[r2SCAN meta-GGA] Be2SnGeP4 (I-4), (101) surface: surface energy σ = 1.05 J/m2
[r2SCAN meta-GGA] CoPd2Be15 (P3m1), (02-21) surface, spin-paired calculation: surface energy σ = 2.43 J/m2
[r²SCAN+rVV10] YAlSe2S (Pnma), (100) surface: surface energy σ = 0.74 J/m2
[r²SCAN+rVV10] Na4AgAlTe4 (Pbca), (102) surface: surface energy σ = 0.35 J/m2